r2SCAN run on a-InGaZnO4 (low density, 4.75 g/cc), In atom (bonded to 5 O; 3.89 Å from the defect) at an O vacancy holding two H (charge 0; as two H on metals; the missing O was bonded to 2 In and 1 Ga; nearest metals Ga at 1.7 Å, In at 2.0 Å, In at 2.4 Å, Ga at 3.3 Å and Zn at 3.8 Å) (remark: not checked against measurements; a learned potential made the glass; with the core hole its sign may differ) finished: In 1s BE shift (initial state only) vs. mean In BE of the defect-free film = -0.22 eV, initial-state chemical shift of the In 1s XPS binding energy from the same atom's defect-free value = -0.35 eV